First-principles data

HISS gives In2Al2NP3 (Pmm2) a theoretical band gap of 1.18 eV.